Computed values

1. a-InGaZnO4 (cooling rate 3 K/ps), O atom (bonded to 2 In and 2 Zn; 3.17 Å from the defect) at interstitial H (charge +1; as a hydroxyl; nearest metals Zn at 2.4 Å, Zn at 2.4 Å, In at 2.6 Å, Zn at 2.7 Å and In at 2.9 Å): HSE06 on r2SCAN geometries (remark: such values missed their lab check; a learned potential made the glass) nuclear quadrupole coupling constant C_Q of ¹⁷O 3.12 MHz